compound & system & theory & remark & result \\
\hline
Ga-Zn-O in the amorphous phase (Ga:Zn at. ratio 1:1) & O atom (bonded to 2 Ga and 2 Zn; 2.86 Å from the defect) at an O vacancy holding two H (charge +2; as one H on metal and a hydroxyl; the missing O was bonded to 1 Ga and 2 Zn; nearest metals Ga at 1.7 Å, Zn at 2.1 Å, Zn at 2.1 Å, Zn at 2.9 Å and Zn at 3.8 Å) & HSE06 on r2SCAN geometries & such values missed their lab check; a learned potential made the glass & ¹⁷O quadrupolar coupling constant C_Q 3.30 MHz \\
Rh(CH2CHCH2)(CO)2(ads) → Rh(CH2CHCH)(CO)2(ads) + H(ads) on Rh(111) at a CH2CHCH2 precoverage of 2.0 nm⁻² & A = 1.01 nm² & harmonic transition-state theory on optB88-vdW//rev-vdW-DF2 & the same calculation in rev-vdW-DF2 missed its lab check on clean surfaces' barriers; may be too fast, as any rise to the separated fragments isn't counted & log10 of the rate constant of the forward reaction in s⁻¹ at 200 °C 4.6; log10 of the rate constant of the forward reaction in s⁻¹ at 300 °C 6.0; log10 of the rate constant of the forward reaction in s⁻¹ at 400 °C 7.1; log10 of the reactive uptake coefficient at 300 °C, excluding site blocking by the layer 0.0 \\
Ge(111) with a monolayer of H (one on each outermost Ge atom) & etch step (*Ge)GeF3 + HF(g) + H2O(g) → *GeH + GeF4(g) + H2O(g) (HF breaking the last Ge-Ge back bond, with H2O as the proton's relay; once the site has reacted with 2 HF), in-plane cell area of 1.25 nm² & r2SCAN+rVV10 & not checked against measurements; may include the relief of strain in an etched pit; other bonds change too & reaction energy from separated reactants to adsorbed products 0.30 eV \\
hydroxylated (001) face of monoclinic-phase HfO2 with bridge-bonded OH at an areal density of 7.6 nm⁻² & band of the Hf-O stretch of OH bonded to three Hf (the lower in wavenumber of 2 such; one mode per cell) at the reacting site before the step O-H* + O-HfCl3* → (O)2HfCl2* + HCl (earlier: HfCl4 binds at O-H and loses Cl as HCl; one surface proton had also moved), simulation cell of 1.1 nm² & r2SCAN+rVV10 & - & average bond length for the stretching mode 2.225 Å; Cartesian spring constant between the bonded atoms along the internuclear axis 3.5 eV/Å² \\